HfTi3Si2C6 [P3m1], +0.75% biaxial strain in the (0001) plane by DD-PBE0 => calculated smallest direct gap 1.304 eV
ZrS₂ [P6₃mc, #186], -3% (0001) biaxial strain by RS-DDH => calculated smallest direct gap 2.281 eV
Al₃GaP₂As₂ [Amm2, #38], +1.6% strain along [100], no Poisson relaxation by HSE06 => calculated smallest direct gap 2.066 eV
MoN₂ [P6̄m2, #187], (0001) biaxial strain, ε∥ = +2.25%, ε⊥ = 0 by TPSS => calculated smallest direct gap 0.967 eV
LiLaSTe [P3m1, #156] by LDA+SOC => calculated smallest direct gap 2.437 eV
ordered Ga₀.₂Al₀.₈N [Imm2, #44], uniaxial [100] strain of +1% by WC => calculated smallest direct gap 3.128 eV
3R-MoS2 [R3m], +2% uniaxial strain along [1-100] by rVV10 => calculated smallest direct gap 1.520 eV
BaMgB₂O₅ [C2, #5] by AK13 => calculated smallest direct gap 7.038 eV